Simulation summary

Crystal  Symmetry  Case  Method  Remark  ΔEf [eV per atom]  experimental value
MgZnGa  I-4m2, no. 119  -  GGA-PBEsol  -  0.2  -
LiLaMo2O8  I-4, no. 82  -  GGA-PBEsol  -  -2.5  -
WMo3Te8  Pmm2, no. 25  -  rev-vdW-DF2  -  -0.2  -
AgCu2In  P4/mmm  -  PBEsol+D3  doubtful: it includes the strain energy of another functional's geometry  0.0  -
LaMn2Ge2  I4/mmm, no. 139  in the ferromagnetic phase  revPBE  doubtful: it includes the strain energy of another functional's geometry  -0.4  -
Ni2Co5Pt3  P3m1  -  GGA-PBE  doubtful: it includes the strain energy of another functional's geometry  0.1  -
Mn2SSe  R-3m  spins ferromagnetic  r²SCAN  doubtful: it includes the strain energy of another functional's geometry  -0.9  -
Cd2ZnS2Se  P3m1, no. 156  -  PET-OMAD-S (machine-learned potential)  -  -0.6  -
WSSe  R3m  -  GGA-PBE  doubtful: it includes the strain energy of another functional's geometry  -0.7  -
Ge4ScBi3Te10  Pm, no. 6  -  r²SCAN  -  -0.3  -
ScInGa2O6  R3  -  r²SCAN  doubtful: it includes the strain energy of another functional's geometry  -2.4  -
Co5Ni2SiGe3  P-6m2, no. 187  -  GGA-PBE  doubtful: it includes the strain energy of another functional's geometry  -0.1  -
MoC (molybdenum monocarbide)  P63/mmc, no. 194  -  GGA-PBE  -  0.0  MoC (phase not stated): formation enthalpy -28.5 kJ/mol (298.15 K)
HfTiSe2Te2  P2/m, no. 10  -  MACE-MPA-0 (machine-learned potential)  -  -1.0  -
PbHgTe2  R-3m, no. 166  -  GGA-PBEsol  -  -0.2  -
BaNbAsO6  P312  -  MACE-MPA-0 (machine-learned potential)  -  -2.4  -
LaYSb2  P4/mmm, no. 123  -  GGA-PBEsol  -  -1.2  -
4H-zinc sulfide  -  -  MACE-MPA-0 (machine-learned potential)  -  -0.8  ZnS (β, F-43m): formation enthalpy -203 kJ/mol, or -1.05 eV/atom
CrTiNbN3  P3m1, no. 156  -  GGA-PBE  -  -1.1  -
TaNbP2  P-6m2, no. 187  -  GGA-PBEsol  -  -0.6  -
B2NP  P-6m2  -  r²SCAN+D3(BJ)  -  0.1  -
BeCo2O3  Imm2, no. 44  -  GGA-PBE  not the ground state  -1.3  -
cubic BaSnO3  Pm-3m  -  GGA-PBEsol  -  -2.3  -
SnSiC2  P3m1, no. 156  -  PET-MAD-S 1.6 (machine-learned potential)  -  0.4  -
ScTaP2Cl2  R-3m, no. 166  -  PET-OMat-S (machine-learned potential)  -  -0.5  -
CuRu2P2I2  F-43m, no. 216  -  GGA-PBE  -  -0.2  -
YAu2Cd  Fm-3m  -  AM05  -  -0.7  -
CaMgHf2P4  P4/mmm, no. 123  -  GGA-PBE  -  -1.0  -
ScTaH2  Pmmm, no. 47  -  r²SCAN  doubtful: it includes the strain energy of another functional's geometry  -0.3  -
P4As  I4/mmm, no. 139  -  AM05  -  0.3  -
TaSi4C3Ge2  R3m  -  PET-OMat-S (machine-learned potential)  doubtful: it includes the strain energy of another functional's geometry  0.1  -
In2O3 (indium oxide)  Pbcn, no. 60  -  LDA  -  -1.9  In2O3 (cubic, Ia-3): formation enthalpy -925.79 kJ/mol (298.15 K)